DFT (PBEsol) predicts that ordered Hf<sub>0.25</sub>Ti<sub>0.25</sub>Zr<sub>0.5</sub>O<sub>2</sub> (P-42m) (-1% uniaxial deformation along [001]) has an a of 5.059 Å, a unit-cell edge length c of 4.976 Å, a density of 6.999 g/cc, a mean distance to the closest neighbouring atom of 1.978 Å, a minimum first-shell distance around Hf of 2.053 Å and a longest Hf–X distance (X = first-shell neighbor) of 2.334 Å. DFT (PBE) predicts that GaB2As3 (Imm2) (+1% biaxial strain in the (001) plane) has a conduction-band effective mass of 0.28 m_0. r2SCAN meta-GGA predicts that a 2D form of ordered WS<sub>0.5</sub>Se<sub>1.5</sub> (remark: doubtful) has an electron affinity χ of 3.42 eV. DFT (PBEsol) gives Na2CuF4 (P21/c) (-1.5% biaxial strain in the (100) plane) (remark: doubtful) a harmonic average of the effective mass of holes over crystal directions of 6.589 m_0. DFT (PBE) gives Al<sub>2</sub>LuO<sub>6</sub>Y (Imm2) a density of 6.660 g/cc, a mean distance to the closest neighbouring atom of 1.968 Å, an a of 5.238 Å, a b of 7.505 Å, a unit-cell edge length c of 5.250 Å and an average of the 12 shortest interatomic distances from the Lu site of 2.651 Å. HSE06@PBE gives ordered Mg<sub>0.5</sub>Cd<sub>0.5</sub>Se<sub>0.25</sub>Te<sub>0.75</sub> (Cm) a calculated band gap of 1.97 eV. DFT (PBEsol) predicts that Co<sub>2</sub>NiSi<sub>3</sub>V<sub>3</sub> (P3m1) (remark: doubtful: it includes the strain energy of another functional's geometry) has a ΔH<sub>f</sub> of -0.34 eV atom⁻¹. DFT (PBEsol) gives NbO<sub>5</sub>Ta (Pmc2<sub>1</sub>) (remark: doubtful) a conduction-band effective mass of 0.65 m_0. PET-OMat-S (machine-learned potential) predicts that CrN<sub>4</sub>TiZr<sub>2</sub> (P2/m) has an average volume per atom of 10.7 Å³/atom. r2SCAN meta-GGA predicts that Ba<sub>2</sub>O<sub>9</sub>V<sub>3</sub> (P2<sub>1</sub>) has a largest atomic spin magnetic moment of 0.990 Bohr magnetons. DFT (PBE) predicts that GaIn<sub>2</sub>PSb<sub>2</sub> (Cm) has a ΔH<sub>f</sub> of -0.16 eV atom⁻¹. DFT-LDA gives Ca2STe (P-6m2) a density of 3.101 g/cc, a mean distance to the closest neighbouring atom of 2.900 Å, an a of 5.023 Å, a unit-cell edge length c of 5.877 Å and an average of the 4 shortest interatomic distances from the Ca site of 2.910 Å. DFT (PBE) gives a 2D form of VOBr (vanadium(III) oxybromide) (uniaxial ε = +4% along the shortest lattice translation) a total magnetic moment per atom of 0.67 μB per atom. r2SCAN meta-GGA predicts that INbP (P-6m2) (remark: doubtful: it includes the strain energy of another functional's geometry) has a ΔH<sub>f</sub> of -0.22 eV atom⁻¹. DFT (PBEsol) gives AgAuS (Cmcm) (+1.5% biaxial strain in the (001) plane) a harmonic average of the effective mass of holes over crystal directions of 0.118 m_0. rVV10 gives a sheet of GeSb2Se2Te2 (+2% uniaxial strain in its plane, at right angles to a shortest lattice vector, other dimensions held) a mean distance to the closest neighbouring atom of 2.909 Å, a vertical distance between the top and bottom atoms of 10.92 Å, a minimum first-shell distance around Te of 3.020 Å and a longest Te–X distance (X = first-shell neighbor) of 3.222 Å. DFT (PBEsol) gives L12 NbRu<sub>3</sub> (Pm-3m) ((001) in-plane biaxial strain of -1.6%) (remark: without LO-TO splitting) a highest optical phonon frequency at Γ of 222 cm-1. DFT (PBE) gives Ge<sub>2</sub>O<sub>6</sub>SnTi (Pmm2) a density of 4.866 g/cc, a mean distance to the closest neighbouring atom of 1.975 Å, an a of 3.776 Å, a b of 7.553 Å, a unit-cell edge length c of 4.881 Å and an average of the 8 shortest interatomic distances from the Ge site of 2.570 Å. optB88-vdW predicts that Hf<sub>2</sub>NaO<sub>6</sub>Sc (I-42m) has a calculated band gap of 3.12 eV. DFT (PBEsol) predicts that Mo<sub>2</sub>NaO<sub>4</sub> (Fd-3m) (remark: not the ground state) has a mean density of states in a window of roughly ±0.4 eV centred on E<sub>F</sub> of 0.633 states/eV per atom and a spin polarization ratio near the Fermi energy of 51.48 %. LAK predicts that BaNiF4 (Cmc21) (+0.75% uniaxial strain along [100]) has a largest atomic spin magnetic moment of 1.784 Bohr magnetons. In experiments on unstrained BaNiF4 (orthorhombic, Cmc21), the ordered moment is 1.96 μB (for Ni, 4.2 K). PET-OMat-S (machine-learned potential) gives ReTe<sub>2</sub> (rhenium ditelluride) (Pa-3) (remark: doubtful: it includes the strain energy of another functional's geometry) an energy difference ΔE with respect to the trigonal prismatic 2H phase of 75.75 meV/atom. r2SCAN meta-GGA gives Cu<sub>3</sub>Mn (P4/mmm) (remark: not the ground state) a mean density of states in a window of roughly ±0.2 eV centred on E<sub>F</sub> of 0.333 states/eV per atom, a Fermi-surface average of v<sub>F</sub> of 7.789 10⁵ m/s, a spin polarization ratio near the Fermi energy of -15.17 % and a largest atomic spin magnetic moment of 3.840 Bohr magnetons. DFT (PBEsol) predicts that CdGeAs<sub>2</sub> (cadmium germanium arsenide) (Pmm2) has a mean density of states in a window of roughly ±0.4 eV centred on E<sub>F</sub> of 0.231 states/eV per atom and an energy per atom referenced to the I-42d atomic arrangement of 62.70 meV/atom.